PET-OMat-S (machine-learned potential) predicts that the (001) surface of ZrCoSi [Pnma] (17.6 Å film) has a surface energy of 2.25 J/m2.
DFT-PBEsol predicts that the (001) surface of MoNiSi [Pnma] (10.4 Å film) has a work function of 4.50 eV.
SG4 gives magnesium silver bismuth selenide (MgAg₅Bi₂Se₈) [P1, No. 1] (pair in the close arrangement) a density of states within about 0.4 eV of the Fermi level of 0.525 states/eV per atom.
DFT-HSE06 predicts that the (100) intermetallic Fe₂Co₂Ni surface [I4mm, No. 107] (slab thickness = 3.7 Å) has a calculated band gap of 0.00 eV.
DFT-PBEsol predicts that ScRh2Si2 [I4/mmm] (remark: without LO-TO splitting) has a highest zone-center phonon of 522 cm-1.
MS-PBEl gives the (010) surface of ScZr2P [Cmcm] (10.4 Å film) a work function of 3.68 eV.
DFT-PBEsol gives the neutral In self-interstitial (Inᵢ) in rubidium lithium indium chloride (RbLi₂InCl₆) [R3̄, No. 148] (supercell size: 30 atoms) a net spin moment of the cell of 1 μB and a largest spin moment on one atom of 0.335 μB.
DFT-r2SCAN predicts that a neutral Ge-site vacancy (V_Ge) in BaAu₂GeSn [P4/nmm, No. 129] (supercell size: 30 atoms) has a density of states within about 0.4 eV of the Fermi level of 0.400 states/eV per atom.
LC-ωPBE gives a Te atom occupying a Br lattice site (Te_Br) (next to 2 K, 3 Rb and 1 Tl) in rubidium potassium thallium bromide (Rb₂KTlBr₄) [P2/m, No. 10] (1 out of 16) (remark: doubtful) a calculated widest gap near the Fermi level of 6.430 eV.
DFT-HSE06 gives intermetallic Co₃GaAl₂ [P4/mmm, No. 123] a calculated band gap of 0.00 eV.
DFT-HSE06 predicts that a (100)-oriented surface of magnesium zinc oxide (Mg₂ZnO₃) [Cmc2₁, No. 36] (slab thickness = 9.8 Å) has an electron affinity of 2.37 eV.
DFT-r2SCAN gives Tl₄Cr₂F₂I₅Cl [C2/m, No. 12] a formation energy of -1.25 eV/atom.